Computed values

Crystal & System & Theory & Sn-N Wiberg bond order (bond to the leaving group) & Intrinsic atomic orbital charge on the central Sn [e] & Intrinsic atomic orbital charge on the leaving N [e] \\
\hline
second transition state in the aqueous cleavage of the Sn-N bond of SnF3-NHSn(OH)3 (a cluster model of the oxidised surface of a nitride of Sn) by H2O2 (keeping its O-O bond) & 3 further explicit waters, etchant at 1 mol/L, a path on which the metal first binds the new group; at this point: H transfer & ωB97M-V/SMD//B3LYP-D4 & 0.43 & 2.04 & -0.95 \\